Calculated properties

Within r2SCAN+D3(BJ), Y2ZrScP2 in Immm, No. 71 (+1.6% (001) biaxial strain, out-of-plane dimension fixed) is found to have a density of states within about 0.2 eV of the Fermi level of 1.076 states/eV per atom, an energy relative to the unstrained cell of 6.754 meV/atom and a mean in-plane stress, positive in tension of 3.214 GPa. LaRuAs2 in R-3m, No. 166 was studied in optB88-vdW, where its density of states within about 0.2 eV of the Fermi level equals 0.595 states/eV per atom and its mean Fermi velocity equals 4.025 10⁵ m/s. Zr2N in P42/mnm, No. 136 (in the Ti2N lattice) was studied in MN15-L, where its density of states within about 0.2 eV of the Fermi level equals 0.502 states/eV per atom. Li3Zn in P-6m2, No. 187 was studied in HSE06, where its density of states within about 0.2 eV of the Fermi level equals 0.317 states/eV per atom and its mean Fermi velocity equals 9.285 10⁵ m/s. Within PBEsol, Ta2W2Co in I4/mmm (remark: not the ground state) is found to have a density of states within about 0.2 eV of the Fermi level of 0.930 states/eV per atom, a spin polarisation near the Fermi level of 21.82 %, a shear modulus (Hill average) of 86.82 GPa, a Young's modulus (Hill average) of 233.3 GPa, an elastic constant C11 of 376.8 GPa and an elastic constant C12 of 226.9 GPa. Within MS-PBEl, Ag2CuAl in Imm2, No. 44 (in the Ag2CuIn lattice) is found to have a density of states within about 0.2 eV of the Fermi level of 0.309 states/eV per atom and a mean Fermi velocity of 11.34 10⁵ m/s. Within r2SCAN, SnCuP in P-62m is found to have a density of states within about 0.2 eV of the Fermi level of 0.175 states/eV per atom. Ta2PtAl3 in R-3m, No. 166 (in the Ta2CoAl3 lattice) was studied in mBEEF, where its density of states within about 0.2 eV of the Fermi level equals 0.386 states/eV per atom. Within LDA, Ti4RhCu in P4/mmm, No. 123 is found to have a density of states within about 0.2 eV of the Fermi level of 0.612 states/eV per atom. ScTiAg2 in Pmma, No. 51 (in the ScTiPt2 lattice) was studied in HSE06, where its density of states within about 0.2 eV of the Fermi level equals 0.538 states/eV per atom. Within r2SCAN, PtCoO2 delafossite is found to have a density of states within about 0.2 eV of the Fermi level of 0.128 states/eV per atom. Within MS0, Zr2ZnIn in Cmmm, No. 65 is found to have a density of states within about 0.2 eV of the Fermi level of 0.689 states/eV per atom and a mean Fermi velocity of 3.620 10⁵ m/s. NbWS4 in C2/m, No. 12 was studied in r2SCAN, where its density of states within about 0.2 eV of the Fermi level equals 0.500 states/eV per atom. TiTaCN in R-3m, No. 166 was studied in r2SCAN+SOC, where its density of states within about 0.2 eV of the Fermi level equals 0.328 states/eV per atom. Within PBEsol, HfTaZrSi6 in P2, No. 3 (in the HfTaVSi6 lattice) is found to have a density of states within about 0.2 eV of the Fermi level of 0.251 states/eV per atom. MgAg2SbS4 in I-42m was studied in r2SCAN, where its density of states within about 0.2 eV of the Fermi level equals 0.377 states/eV per atom. ordered Hf1.5Zr0.5CN in P4mm, No. 99 was studied in PBEsol, where its density of states within about 0.2 eV of the Fermi level equals 0.200 states/eV per atom. hexagonal Sc3In was studied in MVS, where its density of states within about 0.2 eV of the Fermi level equals 1.547 states/eV per atom. Within HSEsol, TiGe in Immm is found to have a density of states within about 0.2 eV of the Fermi level of 0.551 states/eV per atom. Within r2SCAN, NbCr2Si in Ama2 is found to have a density of states within about 0.2 eV of the Fermi level of 0.621 states/eV per atom. Mo2CoB2 in Immm was studied in r2SCAN, where its density of states within about 0.2 eV of the Fermi level equals 0.518 states/eV per atom, its Drude plasma energy (mean over directions) equals 4.161 eV and its resistivity times mean free path, ρλ (mean over directions) equals 10.93 10⁻¹⁶ Ω m². Within vdW-DF2, CrTiSiC3 in P3m1, No. 156 is found to have a density of states within about 0.2 eV of the Fermi level of 0.350 states/eV per atom, a spin polarisation near the Fermi level of 28.63 % and a largest spin moment on one atom of 1.860 μB. NbRh2Al3 in P4/mmm (+2% biaxial strain in the (001) plane, other dimensions held) was studied in HSE06, where its density of states within about 0.2 eV of the Fermi level equals 0.344 states/eV per atom, its energy relative to the unstrained cell equals 15.31 meV/atom and its mean in-plane stress, positive in tension equals 8.206 GPa. ordered Mg0.5Zn0.5Cu in Cmmm, No. 65 (in the MgPd2Zn lattice) was studied in TM, where its density of states within about 0.2 eV of the Fermi level equals 0.299 states/eV per atom and its mean Fermi velocity equals 10.60 10⁵ m/s. Sc2Ag3 in I4/mmm (at 5 GPa) was studied in MS2, where its density of states within about 0.2 eV of the Fermi level equals 0.591 states/eV per atom. Ba3La in Cmmm, No. 65 (in the Ba3Sr lattice) was studied in HISS, where its density of states within about 0.2 eV of the Fermi level equals 1.329 states/eV per atom and its mean Fermi velocity equals 2.142 10⁵ m/s. Experiment gives unstrained TiN (Fm-3m) a plasma energy of 7 eV. Within LDA, TiN (titanium nitride) ((111) biaxial strain, ε = -2.4%) is found to have a density of states within about 0.2 eV of the Fermi level of 0.381 states/eV per atom, a mean Fermi velocity of 7.500 10⁵ m/s, a Drude plasma energy (mean over directions) of 8.153 eV, a Drude plasma energy (in the basal plane) of 8.261 eV, a Drude plasma energy (along c) of 7.934 eV and a resistivity times mean free path, ρλ (mean over directions) of 5.799 10⁻¹⁶ Ω m². Within PBEsol, In2GaN2As in P3m1 (+3% shear strain between [1-100] and [11-20]) is found to have a density of states within about 0.2 eV of the Fermi level of 0.095 states/eV per atom, an energy relative to the unstrained cell of 2.597 meV/atom and a shear stress of 1.509 GPa. AgAuSn in I4mm, No. 107 was studied in PBEsol, where its density of states within about 0.2 eV of the Fermi level equals 0.269 states/eV per atom, its mean Fermi velocity equals 10.76 10⁵ m/s, its shear modulus (Hill average) equals 21.22 GPa, its Young's modulus (Hill average) equals 59.49 GPa, its Drude plasma energy (mean over directions) equals 6.930 eV and its Drude plasma energy (in the basal plane) equals 7.564 eV. BaZnGa3 in I-4m2, No. 119 was studied in optB86b-vdW, where its density of states within about 0.2 eV of the Fermi level equals 0.355 states/eV per atom. Within r2SCAN-L, TiTaNiAu in P4mm is found to have a density of states within about 0.2 eV of the Fermi level of 0.500 states/eV per atom and a mean Fermi velocity of 4.347 10⁵ m/s. MgRh2In in Fm-3m, No. 225 was studied in TM, where its density of states within about 0.2 eV of the Fermi level equals 0.334 states/eV per atom and its mean Fermi velocity equals 6.902 10⁵ m/s.